We ran HSEsol on Sr₂Mn₄PbSi₃ (Amm2, #38) (using the Sr₂Mn₄Si₃Ge cell parameters) and found that its density of states within about 0.2 eV of the Fermi level is 0.388 states/eV per atom, its spin polarisation near the Fermi level is 1.85 % and its largest spin moment on one atom is 3.495 μB.
We ran HSE06+D3(BJ) on Cu₂VTe₃Se (Cm, #8) and found that its density of states within about 0.2 eV of the Fermi level is 0.490 states/eV per atom.
When NbCo₂Ge (Fm3̄m, #225) is calculated with LDA, the density of states within about 0.2 eV of the Fermi level is 1.193 states/eV per atom, the mean Fermi velocity is 1.750 10⁵ m/s, the spin polarisation near the Fermi level is -55.01 % and the largest spin moment on one atom is 0.646 μB.
We ran HISS on IrNiZn6 (Pmm2) and found that its density of states within about 0.2 eV of the Fermi level is 0.224 states/eV per atom.
When RuPt₆Ni (P4/mmm, #123) is calculated with LDA, the density of states within about 0.2 eV of the Fermi level is 1.519 states/eV per atom, the spin polarisation near the Fermi level is -6.35 % and the largest spin moment on one atom is 0.292 μB.
We ran r2SCAN+SOC on Ti₃Mo₂Cu (P4/mmm, #123) and found that its density of states within about 0.2 eV of the Fermi level is 1.067 states/eV per atom.
When WGe₄C₅ (R3m, #160) (using the WSi₄C₅ cell parameters) is calculated with GGA-PBEsol, the density of states within about 0.2 eV of the Fermi level is 0.131 states/eV per atom.
When Hf₃Fe₄Ga (R3̄m, #166) is calculated with LDA, the density of states within about 0.2 eV of the Fermi level is 1.021 states/eV per atom.
When Sr₆ZnAl (Cmmm, #65) is calculated with optB86b-vdW, the density of states within about 0.2 eV of the Fermi level is 0.863 states/eV per atom.
When YFeB (P4/nmm, #129) ((001) in-plane biaxial strain of +3%, no out-of-plane cell relaxation) is calculated with MS1 (remark: doubtful: it relaxed to a cell whose proportions differ from the given one's by over 8%), the density of states within about 0.2 eV of the Fermi level is 0.551 states/eV per atom, the spin polarisation near the Fermi level is -14.69 %, the largest spin moment on one atom is 1.615 μB, the energy relative to the unstrained cell is 24.75 meV/atom and the mean in-plane stress, positive in tension is 7.640 GPa.
When VSeS (R-3m) (on the lattice of TaSeS) is calculated with LDA, the density of states within about 0.2 eV of the Fermi level is 0.560 states/eV per atom, the spin polarisation near the Fermi level is 36.82 % and the largest spin moment on one atom is 1.053 μB.
We ran r2SCAN-L on Lu₂SnO (P4/nmm, #129) and found that its density of states within about 0.2 eV of the Fermi level is 0.131 states/eV per atom.
We ran MS1 on Mo₃V (Cmcm, #63) and found that its density of states within about 0.2 eV of the Fermi level is 0.527 states/eV per atom.
When W2TaS4Te2 (P3m1) is calculated with r2SCAN+D3(BJ), the density of states within about 0.2 eV of the Fermi level is 0.327 states/eV per atom.
We ran GGA-PBEsol on Hf₃Pd₂In₃ (P6̄2m, #189) and found that its density of states within about 0.2 eV of the Fermi level is 0.677 states/eV per atom.
We ran MS2 on NiAs-type ScTe and found that its density of states within about 0.2 eV of the Fermi level is 0.764 states/eV per atom.